DFT results

- CuSnF6 in P-1: DFT-r2SCAN r.m.s. amplitude of vibration of copper parallel to the a axis at 298 K 0.094 Å, √⟨u_b²⟩ of Cu at 298 K 0.103 Å, root-mean-square displacement of copper along the c axis at 298 K 0.087 Å, r.m.s. amplitude of vibration of tin parallel to the a axis at 298 K 0.091 Å, √⟨u_b²⟩ of Sn at 298 K 0.098 Å, root-mean-square displacement of tin along the c axis at 298 K 0.085 Å
- NaCd<sub>4</sub>P<sub>3</sub> (sodium cadmium phosphide) in R-3m, holes: r2SCAN + SOC (remark: The undoped crystal's own electrons and holes change the coefficient by 10 μV/K or more up to 10¹⁸ per cm³ at 600 K and up to 10¹⁹ at 900 K, and the second set's often at heavier doping and lower temperature too. Those values, of which some even have their sign reversed, hang on the gap, and on giving electrons and holes the same relaxation time. r2SCAN usually makes a gap too narrow. HSE06 gives these bands a gap of 0.65 eV) thermoelectric power (TEP) at 600 K with doping of 1e+18 per cubic centimetre 246 μV K⁻¹, thermoelectric power (TEP) at 600 K with doping of 1e+19 per cubic centimetre 377 μV K⁻¹, thermoelectric power (TEP) at 600 K with doping of 1e+20 per cubic centimetre 193 μV K⁻¹, thermoelectric power (TEP) at 600 K with doping of 1e+21 per cubic centimetre 74 μV K⁻¹
- YSeO<sub>4</sub>F in C2/m, electrons: HSE06 + SOC thermoelectric power (TEP) at 900 K with doping of 1e+18 per cubic centimetre -687 μV K⁻¹, thermoelectric power (TEP) at 900 K with doping of 1e+19 per cubic centimetre -489 μV K⁻¹, thermoelectric power (TEP) at 900 K with doping of 1e+20 per cubic centimetre -298 μV K⁻¹, thermoelectric power (TEP) at 900 K with doping of 1e+21 per cubic centimetre -136 μV K⁻¹
- AgO in P21/c: r2SCAN + SOC (remark: The undoped crystal's own electrons and holes change the coefficient by 10 μV/K or more up to 10¹⁹ per cm³ at 300 K, up to 10²⁰ at 600 K and up to 10²¹ at 900 K, and the second set's often at heavier doping and lower temperature too. Those values, of which some even have their sign reversed, hang on the gap, and on giving electrons and holes the same relaxation time. r2SCAN usually makes a gap too narrow. HSE06 gives these bands a gap of 0.84 eV) intrinsic carrier concentration n<sub>i</sub> at T = 300 K 4.2e+18 cm⁻³, intrinsic carrier concentration n<sub>i</sub> at T = 600 K 6.5e+19 cm⁻³, intrinsic carrier concentration n<sub>i</sub> at T = 900 K 2.1e+20 cm⁻³
- C<sub>10</sub>H<sub>16</sub>Li<sub>4</sub>N<sub>2</sub>O<sub>10</sub> in P-1, electrons: r2SCAN + SOC (remark: The electrons are so heavy that they may hop rather than move in bands, which the calculation assumes) peak thermoelectric power factor per relaxation time at 300 K 6.9 ×10¹⁰ W/(m K² s), peak thermoelectric power factor per relaxation time at 600 K 5.6 ×10¹⁰ W/(m K² s), peak thermoelectric power factor per relaxation time at 900 K 4.8 ×10¹⁰ W/(m K² s)
- MgAl<sub>2</sub>Te<sub>4</sub> (magnesium aluminum telluride) in I-4: r2SCAN and r2SCAN+rVV10 (remark: signs depend on the cell's orientation) ionic contribution to the electro-optic coefficient r<sub>41</sub> -0.29 pm/V, ionic contribution to the electro-optic coefficient r<sub>63</sub> 0.07 pm/V, ionic contribution to the electro-optic coefficient r<sub>13</sub> 0.04 pm/V, ionic contribution to the electro-optic coefficient r<sub>51</sub> -0.06 pm/V
- Mn-Co-Al compound MnCo<sub>2</sub>Al<sub>3</sub> in P4/mmm: DFT-r2SCAN (remark: without LO-TO splitting) ω<sub>max</sub>(Γ) 418 cm^-1
- Ba<sub>3</sub>Lu<sub>4</sub>O<sub>9</sub> (barium lutetium oxide) in R3, Lu 4d core level, reference: lutetium, in space group 194: DFT-r2SCAN binding energy shift ΔE<sub>B</sub> -1.71 eV, initial-state CLS -3.60 eV, final-state contribution to the core-level shift 1.89 eV